| compound | system | method | remark | result |
|---|---|---|---|---|
| a bilayer of HfSSe (Se-Hf-S from the bottom) on ZrS2 in AbC AbC stacking | sites lettered from the bottom, anions in capitals, strained to a common lattice | DFT-LDA | not checked against measurements | vacuum-aligned VBM (upper-side vacuum) -5.799 eV; CBM energy referenced to the top-surface vacuum level -5.481 eV |
| a bilayer of GaSe-type GaInSe2 (Se-Ga-In-Se from the bottom) on GaSe-type GaInSe2 (Se-In-Ga-Se from the bottom) in AbbA BaaB stacking | sites lettered from the bottom, anions in capitals | rev-vdW-DF2 with spin-orbit coupling | not checked against measurements | VBM with respect to the top-side vacuum level (at 0.17 of the way from Γ to M) -5.866 eV; VBM weight on layer 1 from the bottom 50 %; VBM weight on layer 2 from the bottom 50 %; CBM at Γ vs. vacuum (top surface) -4.902 eV; layer 1 contribution to the CBM (layers counted from the bottom) 50 %; layer 2 contribution to the CBM (layers counted from the bottom) 50 % |
| single layer of SnS-type SnGeSSe with Ge and S in the upper sublayer and Sn and Se in the lower sublayer | relaxed from a polar start | DFT-LDA | not checked against measurements | vacuum-aligned VBM (upper-side vacuum) -4.878 eV; CBM energy referenced to the top-surface vacuum level -4.031 eV |
| bilayer of MoSiGeN4 (N-Si-N-Mo-N-Ge-N from the bottom) in AbBcBbA CbBaBbC stacking | sites lettered from the bottom, anions in capitals | rev-vdW-DF2 with spin-orbit coupling | not checked against measurements | E_VBM relative to the top-surface vacuum level, at k = Γ + 0.03(K − Γ) -5.949 eV; VBM weight on layer 1 from the bottom 2 %; VBM weight on layer 2 from the bottom 98 %; vacuum-aligned CBM at K (top-side vacuum reference) -5.101 eV; layer 1 contribution to the CBM (layers counted from the bottom) 100 %; layer 2 contribution to the CBM (layers counted from the bottom) 0.00 % |